Computed values

vdW-DF-cx gives Ge4Se3Te in Pm, no. 6 (-2% biaxial strain in the (001) plane) an energy relative to the unstrained cell of 6.950 meV/atom and a mean in-plane stress, positive in tension of -2.389 GPa.